r²SCAN run on Ni2GaAl2 (P-3m1) finished: reflectance (450 nm) = 42 %, reflectance (550 nm) = 46 %, reflectance (633 nm) = 50 %, reflectance (650 nm) = 50 %
r2SCAN+rVV10 shifted to the HSE06 gap run on Fr3Rb2AuSb2 (R-3m) finished: theoretical onset above band gap = 0.51 eV, onset of direct absorption at 10 per μm = 2.02 eV, direct absorption at 589 nm = 11 per μm, efficiency of an ideal solar cell 0.5 μm thick by direct absorption = 18.0 %